formula  symmetry  system  theory  remark  result
WFeO4Cl  P4/nmm  neutral W monovacancy (VW), 28 atoms/cell  optB88-vdW  not the ground state  net spin magnetization integrated over the cell 14 Bohr magnetons; highest spin moment of any atom 2.513 Bohr magnetons
Zr5Ti2N7 (zirconium titanium nitride)  R-3m  W dopant on a Ti site (WTi), doped with 16.7% tungsten  r²SCAN+SOC  -  mean density of states in a window of roughly ±0.4 eV centred on E_F 0.358 states/eV per atom
RbCdInCl6 (rubidium cadmium indium chloride)  P312  (11-20) slab, 6.7 Å thick film  DFT (r2SCAN)  -  VBM depth below vacuum 7.82 eV
ordered ZnSn0.5Ge0.5P2  I-4  -  DFT (PBEsol)  -  stiffness matrix element C44 58.68 GPa; isotropic Poisson ratio (VRH) 0.258; longitudinal wave speed c_L in a polycrystal 5.605 km s⁻¹; shear sound speed (polycrystalline) 3.199 km s⁻¹; Debye temperature derived from elastic moduli 383.6 K
CdMgZnS3  Pm  -  DFT (PBEsol)  -  volume 22.1 Å^3/atom
Mg2Pt3Si (magnesium platinum silicide)  R-3m  Pb dopant on a Mg site (PbMg), substituted fraction x = 1/8  LAK  -  mean density of states in a window of roughly ±0.4 eV centred on E_F 0.306 states/eV per atom
PdCu6 intermetallic  R-3m  Zn dopant on a Cu site (ZnCu) (site 3 of 3), substituted fraction x = 1/24  rMS-RPBEl  doubtful: it includes the strain energy of another functional's geometry  energy of substitution -0.43 eV
Cs2V5O13 (cesium vanadium oxide)  I4mm  -  DFT (PBEsol)  doubtful: the moment doesn't fit the electron count, so bands are partly filled on this k-mesh  highest spin moment of any atom 0.348 Bohr magnetons